First-principles data

Crystal, Symmetry, System, Method, Remark, Result
8H-carborundum, #186, "phosphorus-for-carbon substitution (site 2 of 4), 3.12% P-doped", DFT-r2SCAN, doubtful, total spin magnetic moment of the cell 0.247 μB; maximum atom-resolved spin moment 0.006 μB
orthorhombic lithium chromate(V), #31, "neutral lithium-on-chromium antisite, supercell of 32 atoms", DFT-PBEsol, -, total spin magnetic moment of the cell 0.999 μB; maximum atom-resolved spin moment 0.544 μB
trigonal WVS2Te2, #156, "bromine-for-tellurium substitution (next to 3 V), on 1 of 8 sublattice sites", WC, -, total spin magnetic moment of the cell 1.67 μB; maximum atom-resolved spin moment 0.419 μB
monoclinic Zn3SiGe2N6, #12, "neutral zinc monovacancy (site 2 of 2), supercell of 36 atoms", DFT (LDA), doubtful, total spin magnetic moment of the cell 0.000 μB